Simulation summary

When an α-In2Se3-type monolayer of Ga2Se3 (at -2% biaxial strain, uniform polarization reversal at fixed lattice, starting with the fourfold metal below and sixfold above, s is the path length over all atoms) is calculated with r²SCAN+rVV10 (remark: not checked against measurements), the height of the middle anion above the metals' mean at s = 0.32 Å is 0.34 Å, the height of the middle anion above the metals' mean at s = 0.63 Å is 0.31 Å, the height of the middle anion above the metals' mean at s = 0.95 Å is 0.27 Å, the height of the middle anion above the metals' mean at s = 1.23 Å is 0.21 Å, the height of the middle anion above the metals' mean at s = 1.51 Å is 0.15 Å and the height of the middle anion above the metals' mean at s = 1.9 Å is 0.06 Å.